Crystal  Case  Functional  Remark  Forward-switching intrinsic Ec, from the steepest gradient of the energy–polarization path [MV/cm]  Intrinsic switching field from the maximum slope of the energy path, backward [MV/cm]
polar orthorhombic (Pca21) HfO2 with In on 6.25% of the cation sites and Ta on 6.25% of the cation sites  stress-free, one quasi-random Hf28In2Ta2O64 cell, uniform polarization reversal with oxygen crossing the cation planes, through Pbcm  DFT-r2SCAN  the same calculation in r2SCAN+rVV10 missed its lab check; real films switch at far lower fields  18.3  18.0
wurtzite GaN with Lu on 25% of the cation sites  stress-free, one quasi-random Ga36Lu12N48 cell, uniform polarization reversal through the layered hexagonal structure  DFT-PBEsol  the same calculation in r2SCAN+rVV10 missed its lab check; real films switch at far lower fields  25.7  24.8
wurtzite-structure AlN containing 16.7 at.% magnesium and 8.33 at.% tantalum relative to total cations  cell relaxed to zero stress, single Al₃₆Mg₈Ta₄N₄₈ SQS, all units switched together via the layered hexagonal phase  DFT-r2SCAN  the same calculation in r2SCAN+rVV10 missed its lab check; real films switch at far lower fields  21.8  20.3
orthorhombic Pca2_1 ZrO₂ with Y and Ti on 12.5% and 6.25% of the cation sites and compensating V_O on 3.12% of the O sites  stress-free, single Zr₂₆Y₄Ti₂O₆₂ special quasirandom structure, collective polarization reversal through the Pbcm intermediate with oxygen crossing the cation planes  r2SCAN+rVV10  this method missed its lab check; the polar phase is strongly distorted; real films switch at far lower fields  15.3  20.9
orthorhombic Pca2_1 HfO₂ with La and Sc on 3.12% and 3.12% of the cation sites and compensating V_O on 1.56% of the O sites  stress-free, single Hf₃₀LaScO₆₃ special quasirandom structure, collective polarization reversal through the Pbcm intermediate with oxygen crossing the cation planes  r2SCAN+rVV10  this method missed its lab check; real films switch at far lower fields  17.6  17.7
wurtzite AlN with Sc on 41.7% of the cation sites  (0001) film at +3% biaxial strain, one quasi-random Al28Sc20N48 cell, uniform polarization reversal through the layered hexagonal structure  r2SCAN+rVV10  this method missed its lab check; real films switch at far lower fields  5.0  5.2
polar orthorhombic (Pca21) HfO₂ with Sc on 12.5% of the cation sites and F on 6.25% of the anion sites  zero stress, single Hf₂₈Sc₄O₆₀F₄ SQS, homogeneous polarization switching via the tetragonal phase  DFT-PBEsol  the same calculation in r2SCAN+rVV10 missed its lab check; the tetragonal structure is distorted; real films switch at far lower fields  21.3  18.1
w-ZnO  (0001) layer under equibiaxial strain of -2%, domain-wall-free polarity inversion through the h-BN-like layered structure  r2SCAN+rVV10  this method missed its lab check; real films switch at far lower fields  41.3  41.3
Ti-doped polar orthorhombic ZrO₂ (Pca2₁) with Ti on 6.25% of cation sites  (111) film, -3% biaxial strain, Zr₃₀Ti₂O₆₄ SQS cell, homogeneous polarization switching via the tetragonal phase  r2SCAN+rVV10  this method missed its lab check; real films switch at far lower fields  6.9  10.3
orthorhombic Pca2_1 HfO₂ with Al and Gd on 3.12% and 3.12% of the cation sites and compensating V_O on 1.56% of the O sites  zero stress, single Hf₃₀AlGdO₆₃ SQS, homogeneous polarization switching via the tetragonal phase  DFT-r2SCAN  the same calculation in r2SCAN+rVV10 missed its lab check; the tetragonal structure is distorted; real films switch at far lower fields  18.3  13.1
polar orthorhombic (Pca21) ZrO2 with Nd on 6.25% of the cation sites and compensating vacancies on 1.56% of the O sites  stress-free, one quasi-random Zr30Nd2O63 cell, uniform polarization reversal with the polar and spacer layers swapping roles  DFT-PBEsol  the same calculation in r2SCAN+rVV10 missed its lab check; real films switch at far lower fields  7.9  3.7
orthorhombic Pca2_1 HfO₂ with Al and Sc on 3.12% and 3.12% of the cation sites and compensating V_O on 1.56% of the O sites  stress-free boundary conditions, one quasirandom Hf₃₀AlScO₆₃ simulation cell, whole-cell polarization switching that swaps polar and spacer layers  DFT (LDA)  the same calculation in r2SCAN+rVV10 missed its lab check; another path to the same state is lower; real films switch at far lower fields  20.0  16.7
polar orthorhombic HfO₂ with both Si substitution (3.12% of cation sites) and uncompensated O-site vacancies (1.56% of O sites)  zero stress, single Hf₃₁SiO₆₃ SQS, homogeneous polarization switching via the tetragonal phase  DFT-r2SCAN  the same calculation in r2SCAN+rVV10 missed its lab check; real films switch at far lower fields  12.7  12.4
wurtzite-structure AlN containing 25 at.% zinc and 12.5 at.% tantalum relative to total cations  cell relaxed to zero stress, single Al₃₀Zn₁₂Ta₆N₄₈ SQS, all units switched together via the layered hexagonal phase  DFT (LDA)  the same calculation in r2SCAN+rVV10 missed its lab check; real films switch at far lower fields  16.4  16.4
wurtzite ZnO doped with 8.33% Sr on the cation sites  cell relaxed to zero stress, single Zn₄₄Sr₄O₄₈ SQS, all units switched together via the layered hexagonal phase  r2SCAN+rVV10  this method missed its lab check; real films switch at far lower fields  18.3  18.2
wurtzite GaN with Y on 25% of the cation sites  stress-free, one quasi-random Ga36Y12N48 cell, uniform polarization reversal through the layered hexagonal structure  r2SCAN+rVV10  this method missed its lab check; real films switch at far lower fields  28.3  26.4